cubic Mn-Ag-Cu-Al compound MnAgCuAl [F-43m], (001) biaxial strain, ε = -2%
functional: DFT (LDA)
theoretical band gap: 0.00 eV

orthorhombic Hf₃Co₂V₂Si₅ (hafnium cobalt vanadium silicide) [Pmm2]
functional: SevenNet-0 (machine-learned potential)
E_form: -0.28 eV per atom

trigonal Be4 Se5 Te1 Zn2 [P3m1], (0001) biaxial strain, ε = +0.5%
functional: DFT-HSE06
average volume per atom: 20.1 Å3/atom

monoclinic ordered Hf₂.₅Zr₀.₅N [C2]
functional: DFT-PBEsol
density of states within about 0.2 eV of the Fermi energy: 0.707 states/eV per atom